| Compound | Symmetry | Case | Functional | Result |
|---|---|---|---|---|
| ScNi2 | Fd-3m | Zn substituting for Ni, 25% Zn | PBEsol+DMFT | largest long-lived d-shell local moment in the paramagnetic state 0.035 μ_B; largest instantaneous d-shell magnetic moment 1.001 μ_B |
| NaFeO2 | Pc | - | PBEsol+DMFT | largest long-lived d-shell local moment in the paramagnetic state 4.652 μ_B; largest instantaneous d-shell magnetic moment 4.683 μ_B |
| B2 Co9 Si4 | I-42m | - | PBEsol+DMFT | largest long-lived d-shell local moment in the paramagnetic state 0.240 μ_B; largest instantaneous d-shell magnetic moment 1.397 μ_B |
| Ba₃MnSn₂O₉ (barium manganese tin oxide) | P-3m1 | Nb incorporated on the Sn sublattice (Nb_Sn), 1 out of 4 | PBEsol+DMFT | largest long-lived d-shell local moment in the paramagnetic state 3.797 μ_B; largest instantaneous d-shell magnetic moment 3.912 μ_B |
| Fe-Ir compound FeIr₃ | Pm-3m | Cu incorporated on the Fe sublattice (Cu_Fe), 1 out of 8 | PBEsol+DMFT | largest long-lived d-shell local moment in the paramagnetic state 1.157 μ_B; largest instantaneous d-shell magnetic moment 2.163 μ_B |
| La-Y-Rh-Cu compound LaYRhCu | F-43m | (110) face, 4.9 Å thick film | PBEsol+DMFT | largest long-lived d-shell local moment in the paramagnetic state 0.000 μ_B; largest instantaneous d-shell magnetic moment 1.193 μ_B; m*/m_band 1.013 |
| Fe-Pt-Ni compound Fe₃Pt₂Ni₃ | P4mm | - | PBEsol+DMFT | largest long-lived d-shell local moment in the paramagnetic state 2.569 μ_B; largest instantaneous d-shell magnetic moment 2.795 μ_B |
| InZnVF₆ (indium zinc vanadium fluoride) | P312 | - | PBEsol+DMFT | largest long-lived d-shell local moment in the paramagnetic state 1.965 μ_B; largest instantaneous d-shell magnetic moment 2.081 μ_B |
| La₂MnIr₃Si₄ (lanthanum manganese iridium silicide) | C222 | - | PBEsol+DMFT | largest long-lived d-shell local moment in the paramagnetic state 2.497 μ_B; largest instantaneous d-shell magnetic moment 2.939 μ_B |
| ScMoO₂ (scandium molybdenum oxide) | R-3m | (11-20) face, 6.0 Å thick film | PBEsol+DMFT | largest long-lived d-shell local moment in the paramagnetic state 0.173 μ_B; largest instantaneous d-shell magnetic moment 1.792 μ_B |
| MgFe6Ge4 | R-3m | - | PBEsol+DMFT | largest long-lived d-shell local moment in the paramagnetic state 1.560 μ_B; largest instantaneous d-shell magnetic moment 2.217 μ_B; m*/m_band 3.705 |
| FePt3Cu2 | Cmmm | (010) surface, 5.8 Å film | PBEsol+DMFT | largest long-lived d-shell local moment in the paramagnetic state 2.994 μ_B; largest instantaneous d-shell magnetic moment 3.114 μ_B |
| FeBi2F8 | C2/m | (100) surface, 9.3 Å film | PBEsol+DMFT | largest long-lived d-shell local moment in the paramagnetic state 3.912 μ_B; largest instantaneous d-shell magnetic moment 3.923 μ_B |
| RuAl5 | I4/mcm | Si substituting for Al (2-fold site), 10% Si | PBEsol+DMFT | largest long-lived d-shell local moment in the paramagnetic state 0.000 μ_B; largest instantaneous d-shell magnetic moment 1.359 μ_B |
| Fe7Al2 | P-3m1 | - | PBEsol+DMFT | largest long-lived d-shell local moment in the paramagnetic state 2.212 μ_B; largest instantaneous d-shell magnetic moment 2.535 μ_B |
| rutile MoO2 | P42/mnm | (101) surface, 10.4 Å film | PBEsol+DMFT | largest long-lived d-shell local moment in the paramagnetic state 1.792 μ_B; largest instantaneous d-shell magnetic moment 2.257 μ_B |